Calculated properties

| crystal | space group | case | functional | volume [Å³/atom] |
|---|---|---|---|---|
| NbTa3O10 | Pmm2, orthorhombic | +1.5% strain applied along the [001] axis | r²SCAN | 13 |
| Ga4SeS3 | P3m1 | - | PET-MAD-S 1.6+D3(BJ) (machine-learned potential) | 22 |